{"formula": "PbSn2O6", "sg": "Pbcn, No. 60", "xc": "DFT-r2SCAN", "volume [Å^3/atom]": 12.5}
{"formula": "AlGe2P", "sg": "Pmm2, No. 25", "case": "temperature: 300", "xc": "Boltzmann equation in the hybrid HSE06", "orientation-averaged phonon thermal conductivity at 300 K calculated with the HSE06 hybrid functional [W/m·K]": 26.3, "phonon thermal conductivity κ_ph in the direction where it is lowest, from the Boltzmann equation with HSE06 at 300 K [W/m·K]": 15.55, "ratio of κ_L along the most conductive direction to that along the least conductive at 300 K (Boltzmann transport, HSE06)": 2.38, "average fractional linewidth Γ/ω at T = 300 K from the HSE06 phonon BTE [%]": 0.37, "fractional contribution of the wave-like channel to κ_ph at T = 300 K (BTE, HSE06 force constants) [%]": 1.10}